Simulation summary

| Crystal | Case | Method | Remark | Result |
|---|---|---|---|---|
| shorted FeCAP made of (111)-oriented Pca21 Hf0.5Zr0.5O2 and Ru(0001) electrodes | 6 cation planes thick, ordered alloy, hcp Ru strained to fit the film, abrupt single-domain model, polarization relative to cubic fluorite, Mo replacing the metal in the top electrode's first plane, P pointing toward the top interface | r2SCAN+rVV10 | not checked against measurements | out-of-plane zero-field polarization of the structure in the film's middle (counted from cubic fluorite) 26.9 μC/cm²; electric displacement field in the film's middle 25.4 μC/cm²; out-of-plane strain in the film's middle (relative to the bulk at the same in-plane lattice) 0.2 %; mean out-of-plane polar cation-anion offset in the bulk 0.17 Å |
| a shorted capacitor of polar (Pca21) Hf0.5Zr0.5O2 (001) between Si-ended CoSi2(001) electrodes | 8 cation planes thick, ordered alloy, fluorite-type CoSi2 strained to fit the film, abrupt single-domain model, polarization counted from cubic fluorite, with 1/2 H added for each outermost cation at its top interface, polarized toward the top interface | r2SCAN+rVV10 | not checked against measurements; the electrode is strained by up to 5.1% | out-of-plane zero-field polarization of the structure in the film's middle (counted from cubic fluorite) 50.3 μC/cm²; electric displacement field in the film's middle 49.0 μC/cm²; out-of-plane strain in the film's middle (relative to the bulk at the same in-plane lattice) 0.1 % |